According to r2SCAN+rVV10, AgCdGaTe3 in Cm, no. 8 has a lattice thermal conductivity in its best direction at 300 K by the Boltzmann equation in r2SCAN of 1.88 W/(m K).
According to r²SCAN, ordered In0.5Ga0.5P in P3m1, no. 156 has a magnetic moment of 0.0 μB/atom.
At the HSE level, InGeSe3 in R-3, no. 148 shows a calculated band gap of 1.4 eV.
At the r²SCAN level, Hf2CO in R-3m, no. 166 shows a bulk modulus of 221 GPa.
At the Meep, on r2SCAN+rVV10 level, Ta2W3Ge2Si8 in P4/nmm, no. 129 shows a wire-grid extinction ratio at 365 nm of 60.6 dB and a wire-grid transmittance at 365 nm of 58 %.
According to r²SCAN, NaPd2Te3 in R3m, no. 160 has a formation energy of -0.5 eV/atom.
At the r2SCAN, from the optical spectrum level, Y16Cu2P8S7 in P-3m1, no. 164 shows a plasma energy of the free electrons of 4.09 eV.
According to r2SCAN+rVV10, RbNbS2 in P-6m2 has a density of 4.83 g/cm³, an energy above competing phases of 25 meV/atom and a cohesive energy of 4.82 eV/atom.
At the HSEsol level, scandium(III) sulfide (Sc2S3) in Cmc21, no. 36 shows an electronic permittivity of 6.61, a lowest optical vibration at Γ of 70 cm⁻¹ and a highest vibration at Γ, with the longitudinal shift of 422 cm⁻¹.
According to r²SCAN, Nb2Mn3Ni in P63/mmc, no. 194 has a formation energy of -0.1 eV/atom.
At the r²SCAN level, scandium trialuminide (ScAl3) in R-3m, no. 166 shows a density of 3.06 g/cm³, an energy above competing phases of 11 meV/atom, a cohesive energy of 4.17 eV/atom and a states at Fermi level of 0.30 per eV per atom. In experiments on ScAl3 (Pm-3m), the density is 3.032 g/cm³ (X-ray density).
According to Boltzmann equation in the hybrid HSE06, PdPtS2 in P42/m, no. 84 has a share of the lattice thermal conductivity that is tunnelling between modes at 300 K by the Boltzmann equation in HSE06 of 0.00 %, a ratio of the best direction's lattice thermal conductivity to the worst's at 300 K by the Boltzmann equation in HSE06 of 1.06, a lattice thermal conductivity in its worst direction at 300 K by the Boltzmann equation in HSE06 of 30.28 W/(m K), a mean width of the phonons, as a share of their frequency, at 300 K by the Boltzmann equation in HSE06 of 0.20 % and a mean lattice thermal conductivity in HSE06 at 300 K of 30.9 W/(m K).
At the r2SCAN+U level, Co4SiO8 in F-43m shows a bulk modulus of 184 GPa.
At the HSE level, pyrochlore neodymium stannate (remark: 4f levels left out) shows a calculated least direct gap of 4.44 eV. In experiments on it, the band gap is 3.5 eV (pyrochlore).
At the r²SCAN level, Ba3LaLu2ScO9 in R3, no. 146 shows a volume of 17 Å³/atom.
According to r²SCAN, the (001) surface of TaVN in P4/nmm has a work function of 3.0 eV.
At the r²SCAN level, MoRuP8 in P-31c (no spin) shows a formation energy of -0.4 eV/atom.
At the r2SCAN+rVV10 level, MgRu3B4 in P63/m shows a formation energy of -0.2 eV/atom.
According to r²SCAN, Cu3InS4 in I-42m, no. 121 has a shear modulus of 21 GPa and a Young's modulus of 58 GPa.
According to r²SCAN, RhPt in R-3m, no. 166 has a bulk modulus of 278 GPa.
According to r²SCAN, Cu64O in Amm2 has a width of the hyperbolic range of photon energy of 0.00 eV, a chroma C* of 8, a lightness L* of 85, a redness a* of 0.00, a yellowness b* of 8 and a least plasma energy over polarisations of 4.36 eV.
At the r²SCAN level, Pb2AlTaO6 in Fm-3m shows a bulk modulus of 192 GPa.
At the r²SCAN level, Cu2V2Te3 in P63/mmc, no. 194 shows a bulk modulus of 69 GPa.
According to r2SCAN+rVV10, RbBiO2 in C2/c, no. 15 has a shear modulus of 17 GPa and a Young's modulus of 44 GPa.